We ran optB88-vdW on ordered MgGe0.5Sn0.5N2 [Pc] and found that its E_form is -0.72 eV atom⁻¹.
We ran PBE on a sheet of Ga2TeSe and found that its enthalpy of mixing from the two-dimensional end members GaTe and GaSe of the same structure type is 11.10 meV per atom.
When a neutral vacancy on the Ge sublattice (V_Ge) in ordered Ge0.25Si0.75 [P3m1] (36-atom supercell) is calculated with PBE (remark: doubtful), the net spin magnetic moment per cell is 0.500 μB and the highest spin magnetic moment among all atomic sites is 0.111 μB.
We ran PBE on ordered Cs1.5K0.5Se3 [Cm] and found that its directionally averaged hole effective mass (harmonic mean) is 2.229 mₑ, its Hill-averaged shear modulus GH is 5.56 GPa, its VRH Young's modulus is 13.96 GPa, its highest Gamma-point phonon wavenumber of the calculated cell is 238.4 cm^-1, its mixing energy relative to Cs2Se3 and K2Se3 in the Cmc21 structure is 13.00 meV per atom and its VRH Poisson's ratio is 0.256.